Compound, System, Functional, Remark, Result
clean h-La2O3(0001) surface, "ordered monolayer of the alcohol C4H10O (R-OH → RO* + H*, R = butyl, H* on a surface anion), surface density 4.99 molecules per nm², 2 in each cell", rev-vdW-DF2, includes a rearrangement of the surface, number of gauche bonds in the tails 0 per cell; mean number of bonds to the surface 3 per molecule; mean bond length from the molecule's O to the surface's La 2.64 Å
unsupported ML h-BN, "one impact of a neutral 5 eV O atom, incident along the normal, aimed at a point 0.1 Å from the highest B atom, on a line that passes 0.10 Å from B at the top and 1.38 Å from N at the top, slab at 0 K", r²SCAN molecular dynamics, "the total energy wasn't well conserved; one trajectory, not a mean", greatest recoil energy of any of the slab's B atoms 2.07 eV; greatest recoil energy of any of the slab's N atoms 0.66 eV
4H-SiC, "silver on the silicon site, 4H polytype, charge 0, spin 3/2, on the hexagonal site of Si, about C3v symmetry, nucleus: Si with 4 C at 1.85 to 1.89 Å, 3.13 Å from the atom with the most spin, mean of 3 alike", r²SCAN on HSE06 geometries, -, net spin on the atom (in its Voronoi cell) 0.010 electrons
amorphous In-Ga-Zn-O (In:Ga:Zn = 1:1:2), "Zn atom (with a share of the trapped electrons; neighbours O at 1.97 and 2.09 Å; nearest metal Ga at 2.42 Å; 1.5 Å from the defect) at an O vacancy with one H 3.4 Å away (charge -1; as H on metal; the missing O was bonded to 1 Ga and 3 Zn; the metals nearest to the vacant site are Zn at 1.5 Å, Ga at 1.6 Å, Zn at 2.8 Å, Zn at 3.3 Å and Zn at 3.4 Å)", r²SCAN, "such values missed their lab check; a learned potential made the glass; metals trap two of the electrons, and in HSE06 such forms are almost never as stable as charge +1", quadrupole coupling C_Q of ⁶⁷Zn 42.7 MHz; field-gradient asymmetry η 0.51
wurtzite AlN, "magnesium on the aluminum site, total magnetic moment 1 μB for q = 0 and 0 μB for q = -1", r²SCAN, such energies were too low in their lab check, vertical emission energy if radiative (electron capture at charge 0) 4.11 eV; vertical photoionization energy (hole release from charge 0) 0.79 eV
cubic ZnSe, "chlorine on the selenium site, charge state +1", r²SCAN, "such values missed their lab check, which had only other elements", initial-state Zn 2p binding-energy shift from the perfect crystal (mean over 4 atoms 2.6 Å from the defect's centre) 0.58 eV; initial-state Se 3d binding-energy shift from the perfect crystal (mean over 11 atoms 4.0 Å from the defect's centre) 0.39 eV
"substitutional nitrogen (N_O) near the interface in an amorphous Al2O3-on-InGaZn4O7 stack, both layers amorphous", "in the amorphous Al2O3, 0.3 Å away from interface 1", HSE, one site in one model; shallow levels aren't counted; includes a wider rearrangement of the stack; a more oxidized form may be more stable; a charge that is stable in HSE06 wasn't tried in r2SCAN, stable charge with the Fermi level at the VBM of amorphous InGaZn4O7 5 e; stable charge with the Fermi level at the CBM of amorphous InGaZn4O7 -1 e
"initially bare NiSi(010), in the setting Pnma, whose b is the shortest axis, after adsorbing 10.6 N per nm²", 1.13 nm² cell, r²SCAN+rVV10, "a rebuilt layer, which a real surface needn't reach; the starting surface has a lower form", mean Bader charge (added N bonded to 1 Ni and 3 Si) -2.29 e; mean N-Ni bond length (added N bonded to 1 Ni and 3 Si) 2.245 Å; mean N-Si bond length (added N bonded to 1 Ni and 3 Si) 1.776 Å
GaN(0001):Cl (3 Cl per 4 top Ga), "ligand transfer Cl* + Hhfac → hfac* + HCl, which hands hfac to a top Ga atom (originally bonded to 3 N and 2 Cl), 1.05 nm² slab cell", ωB97M-V//r²SCAN+rVV10, not checked against measurements; includes a rearrangement after desorption; other bonds change too; the polar slab has an unscreened field, desorption energy of the gaseous product -0.08 eV
rock-salt MgO, "gallium-hydrogen pair (Ga_Mg–H_i), charge -1, spin 1/2, about C3v symmetry, nucleus: Ga with 1 H at 1.61 Å, part of the defect and with the most spin", DD-PBE0 on HSE06 geometries, this charge is never the stable one, quadrupole coupling eQVzz/h of ⁶⁹Ga -52.0 MHz; net spin on the atom (in its Voronoi cell) 0.422 electrons
unmodified nickel (111), "ordered monolayer of the thiol C12H23F3S (R-SH → RS* + ½ H2, R = 12,12,12-trifluorododecyl), surface density 3.85 molecules per nm², 1 in each cell", optB88-vdW on rev-vdW-DF2 geometries, not checked against measurements, "reaction energy per molecule (from the uncoated surface and the gas, negative if favourable) -3.00 eV"
amorphous In-Ga-O with In:Ga = 1:5, "O atom (bonded to 1 In and 2 Ga at 1.81 to 2.14 Å), defect-free quenched configuration #3", r²SCAN with semicore states, such values missed their lab check; a learned potential made the glass, quadrupole coupling C_Q of ¹⁷O 4.87 MHz